Computed values

With r2SCAN, we obtain for amorphous Ga-Zn-O (Ga:Zn = 2:1) containing one interstitial O2 molecule (remark: a learned potential made the glass; not checked against measurements, and a related check on crystals missed) a standard deviation over sites beside voids of the transition level (0/-2) of 0.30 eV, a standard deviation over sites beside voids of the transition level (0/-1) of 0.39 eV and a standard deviation over sites beside voids of the transition level (-1/-2) of 0.30 eV.